Computed values

Rb6GaAlO6 (Cm), -3.6% biaxial strain in the (001) plane, other dimensions held | PBE | strain energy per atom 14.70 meV atom⁻¹ | average in-plane normal stress (+ tensile, − compressive) -3.254 GPa
ordered PdGe0.5Si0.5 (Pmc21), +1% [001] uniaxial strain | PBEsol | strain energy per atom 0.760 meV atom⁻¹ | uniaxial stress (tension positive) 1.177 GPa
SiGe (Cm), -1.5% uniaxial strain along [100] | LDA | strain energy per atom 2.171 meV atom⁻¹ | uniaxial stress (tension positive) -2.171 GPa
CuAu-ordered GaAs0.5Sb0.5 (P-4m2), -0.5% [001] uniaxial strain | PW91 | strain energy per atom 0.137 meV atom⁻¹ | uniaxial stress (tension positive) -0.318 GPa